compound; space group; case; theory; result
EuIrP; P213; -; r²SCAN+U; Curie-Weiss temperature θCW 18 K
W3RuIr2; P4/mmm; 193Ir Mössbauer spectroscopy; r2SCAN; "Mössbauer quadrupole splitting of iridium -0.48 mm/s; electric field gradient (EFG) Vzz at iridium nuclei -3.11 ×10²¹ V/m²; asymmetry parameter of the electric field gradient at Ir 0.00"